Calculated properties

SnPtSe2S2, atomically thin sheet, both in-plane lattice constants changed by +4.5% by MACE-MPA-0+D3(BJ) (machine-learned potential) (remark: without LO-TO splitting) -> highest Γ-point phonon frequency 295 1/cm
Mg4PdO6 (R-3c) by PBE (remark: without LO-TO splitting) -> highest Γ-point phonon frequency 680 1/cm